First-principles data

tetragonal SnAgPt$_{6}$ (#123), neutral Pt-on-Sn antisite (Pt$_{Sn}$), 32-atom cell by HSE03 => density of states N(E) averaged over approximately E$_{F}$ ± 0.4 eV 0.743 states/eV per atom
orthorhombic NiSO$_{4}$ (#63), neutral S self-interstitial (S$_{i}$), 48-atom cell by r2SCAN (remark: not the ground state) => maximum atomic displacement in the host lattice 0.972 angstrom
Ni5GeAs2, (001) film, about 11 Å thick (on the ordered crystal's own axes), with P for the outermost As by HSE06 => work function 5.44 eV
orthorhombic MnZn$_{2}$PN$_{4}$ (#42) by TM => calculated E$_{gap}$ (HOMO-LUMO) 0.164 eV